Calculated properties

Task: estimate the DFT (r2SCAN) result for CaZrF<sub>6</sub> (space group P4<sub>2</sub>/m).
Answer: V/N 12.8 Å³ per atom

Task: estimate the hybrid DFT (HSE06) result for ordered Ba<sub>0.5</sub>Sr<sub>0.5</sub>GeO<sub>3</sub> (space group C2/c).
Answer: calculated E<sub>g</sub> (direct) 5.09 eV

Task: estimate the r²SCAN+rVV10 result for KBaBi<sub>2</sub>O<sub>6</sub> (space group I-42m).
Answer: formation energy from the elements -1.73 eV atom⁻¹

Task: estimate the DFT (r2SCAN) result for IrBe<sub>3</sub> (space group I4/mmm).
Answer: V/N 9.7 Å³ per atom

Q: What does r²SCAN+D4 give for W<sub>2</sub>MoTe<sub>2</sub>Se<sub>4</sub> (space group Amm2)?
A: The magnetic moment is 0.00 μ_B/atom.

Q: What does DFT (r2SCAN) give for Hf<sub>3</sub>W<sub>2</sub>Ga<sub>3</sub>H (space group P6<sub>3</sub>/mcm)?
A: The magnetic moment is 0.00 μ_B/atom.

Task: estimate the an independent-particle absorption spectrum (r²SCAN, shifted to HSE06's gap) result for Mo<sub>2</sub>Sb<sub>3</sub>O<sub>9</sub>(BO<sub>3</sub>) (space group P1).
Answer: birefringence value (Δn) at λ = 589 nm 0.159, RI at 589 nm 2.24 and calculated energy of the absorption threshold above the fundamental gap 0.21 eV

Task: estimate the r²SCAN+U result for CdNiO<sub>2</sub> (space group Fd-3m).
Answer: smallest separation ΔE<sub>min</sub> to the next band for near-edge hole states 0.00 eV, minimum eigenvalue of the hole effective-mass tensor 0.97 m₀, hole effective mass in the heaviest direction 0.97 m₀, VB1–VB2 splitting at the VBM 0.00 eV, abs(E<sub>c</sub>↑ − E<sub>c</sub>↓) 0.00 eV and magnitude of the exchange splitting of the valence band edge 0.00 eV

Task: estimate the a calculation of effective masses (r²SCAN on HSE06's structure, without spin-orbit coupling) result for Zr<sub>2</sub>N<sub>2</sub>S (space group P-3m1).
Answer: direction-averaged hole mass 0.50 m₀, DOS effective mass of electrons m<sub>de</sub> 0.73 m₀, m*<sub>e</sub> along the lightest axis 0.35 m₀, largest principal value of the conduction-band effective mass tensor 0.82 m₀, CB to CB+1 separation ΔE at the CBM k-point 1.98 eV and hole DOS mass 0.48 m₀

Task: estimate the DFT (r2SCAN) result for Mo<sub>2</sub>Ga<sub>2</sub>C (space group P6<sub>3</sub>/mmc).
Answer: formation energy from the elements -0.15 eV atom⁻¹

Task: estimate the r²SCAN, with a core hole result for CsCl-type SmRh.
Answer: average Rh 3d5/2 core-electron binding energy (CEBE) in the core-hole approach 306.48 eV and range of Rh 3d5/2 core-level binding energies across sites 0.00 eV

Q: What does DFT (r2SCAN) give for ScHfBeAl<sub>3</sub> (space group R-3m)?
A: The magnetic moment is 0.00 μ_B/atom.